* PbGe3O8 in R-3: PBEsol Debye temperature from elastic wave velocities 568.2 K
* PtCs2H4 in I4/mmm: PBEsol Debye temperature from elastic wave velocities 122.0 K
* Zn2MgS2Se in P3m1: PBEsol Debye temperature from elastic wave velocities 302.5 K
* Al4CuIr in C2/m: HSE06 Debye temperature from elastic wave velocities 417.4 K